DFT results

| Formula | Space group | Case | observed | Method | Remark | Result |
|---|---|---|---|---|---|---|
| Cs2PoI6 | Fm-3m | - | - | r2SCAN | without LO-TO splitting | top zone-centre optical mode 137 cm-1 |
| brookite TiO$_2$ | - | shear strain of +1.12% between the [001] and [010] directions | unstrained TiO2 (brookite, Pbca): band gap 3.2 eV (direct) | GFN1-xTB (tight binding) | - | computed minimum direct band gap 2.121 eV |
| CuAg5Sn2 | Pm | -0.5% uniaxial strain along [001] | - | r2SCAN | - | longest Ag bond length in the first coordination shell 3.050 Å |
| SrCd3Au4 | P3m1 | - | - | PBEsol | - | E$_f$ -0.27 eV per atom |
| Mg$_2$ZnSe$_2$Te | #119 | shear strain of +2.25% between the [100] and [001] directions | - | PBEsol | - | E$_{strained}$ − E$_{unstrained}$ 0.805 meV per atom; τ 0.428 GPa |
| SnSi$_4$C | #44 | -3.6% equibiaxial strain in (001) | - | r2SCAN | - | volume 17.8 Å3/atom |
| Au$_3$Cu | #139 | - | - | r2SCAN | - | compression modulus 155 GPa |
| Cd$_3$BeSeTe$_3$ | #156 | - | - | LDA | - | hole effective mass (harmonic mean over directions) 0.192 m_e |